Calculated properties

r2SCAN+rVV10 run on clean Ru(0001), tricarbonyl(1,3-cyclohexadiene)ruthenium adsorbed on a full inhibitor layer of aniline (bound by aniline → C6H6N* + ½ H2; 1.9 per nm²), supercell area of 1.57 nm² (remark: not checked against measurements) finished: molecular adsorption energy (negative if bound) = -0.92 eV
HSE06-D3(BJ)//r2SCAN+rVV10 run on amorphous SiO2 with 4.1 OH per nm², HfCl4 adsorbed on a full inhibitor layer of HCOOH (bound by HCOOH + OH* → CHO2* + H2O; 4.1 per nm²), less one molecule per cell,, 1.45 nm² cell (remark: not checked against measurements; one patch of a glass that a learned potential made; the slab has a lower form) finished: molecular adsorption energy (negative if bound) = -1.07 eV
optB88-vdW//r2SCAN+rVV10 run on clean W(110), tetrakis(dimethylamido)molybdenum adsorbed on a full inhibitor layer of (dimethylamino)trimethylsilane (bound by SiMe3(NMe2) → SiC5H14N* + ½ H2; 2.0 per nm²), less one molecule per cell,, supercell area of 1.48 nm² (remark: not checked against measurements) finished: molecular adsorption energy (negative if bound) = -2.70 eV
optB88-vdW//r2SCAN+rVV10 run on a-Si₃N₄ slab terminated by NH₂ (4.3 nm⁻²) and NH (4.3 nm⁻²), WF6 adsorbed on a full inhibitor layer of acetic acid (bound by AcOH + NH2* → C2H3O2* + NH3; 4.3 per nm²), less one molecule per cell,, supercell area of 1.16 nm² (remark: not checked against measurements; one patch of a glass that a learned potential made; the slab has a lower form) finished: molecular adsorption energy (negative if bound) = -0.73 eV
r2SCAN+rVV10 run on a-HfO₂ slab with 6.7 surface OH per nm², HfCl4 adsorbed on a full inhibitor layer of trimethoxy(propyl)silane (bound by Si(nPr)(OMe)3 + H* → SiC5H13O2* + CH4O; 2.5 per nm²), less one molecule per cell,, supercell area of 1.19 nm² (remark: not checked against measurements; includes a rearrangement of the surface; one patch of a glass that a learned potential made) finished: molecular adsorption energy (negative if bound) = -1.71 eV